Calculated properties

Q: What does DFT-r2SCAN give for BaSbS2F (P4/nmm)?
A: The electron mass (in the ab plane) is 0.12 m_e and the electron mass (along c) is 31 m_e.